Computed values

| formula | space group | system | functional | remark | mean electron effective mass [electron masses] | measured |
|---|---|---|---|---|---|---|
| SnOS | P213 | - | DFT (PBEsol) | doubtful: the gap is so narrow that the bands may be inverted | 0.07 | - |
| ferroelectric NaNO$_{2}$ | - | -1% (010) biaxial strain | DFT (PBEsol) | - | 2.81 | - |
| half-Heusler HfPtGe | - | uniaxial strain ε = +0.8% along [001] | DFT (PBE) | doubtful | 1.04 | - |
| SrCaMg$_{4}$Sb$_{4}$ | C2/m | - | AM05 | doubtful | 0.27 | - |
| In$_{2}$ScN$_{3}$ | P$\bar{3}$m1 | - | DFT (PBEsol) | - | 0.16 | - |
| MgZn$_{3}$Se$_{4}$ | I$\bar{4}$2m | - | DFT (PBE) | - | 0.11 | - |
| Al$_{3}$PAs$_{2}$ | P3m1 | -2% (10$\bar{1}$0) biaxial strain | WC | - | 0.31 | - |
| rutile SnO$_{2}$ | - | -0.5% (001) biaxial strain | MS2 | - | 0.19 | unstrained SnO2 (P42/mnm): electron mass 0.3 m_e (density-of-states) |
| cubic BAs | F$\bar{4}$3m | - | GFN1-xTB (tight binding) | - | 0.35 | - |
| MgZnSe$_{2}$ | P6$_{3}$mc | - | DFT (PBEsol) | - | 0.13 | - |
| BN | F$\bar{4}$3m | +2% biaxial strain in (111), no Poisson relaxation | GLLB-SC | - | 0.40 | - |
| zinc-blende InP | F-43m | +3% uniaxial strain along [001], other dimensions held | DFT (PBE) | doubtful: the gap is so narrow that the bands may be inverted | 0.02 | unstrained InP (zincblende, F-43m): electron mass 0.08 m_e (298 K) |
| BeHgS$_{2}$ | P3m1 | - | DFT (PBEsol) | - | 0.14 | - |
| In2AlN3 | P-3m1 | +1.2% uniaxial strain along [0001] | revPBE | - | 0.17 | - |
| B1 SrTe | - | under 0.5 GPa | WC | - | 0.33 | - |
| InAl2As3 | I-4m2 | - | DFT-LDA | - | 0.07 | - |